{"formula": "Mn₂AlSb", "sg": "P2₁, No. 4", "xc": "PET-OMat-S (machine-learned potential)", "lowest q = 0 optical phonon frequency ν_opt (minus sign if imaginary) [cm^-1]": 92.79}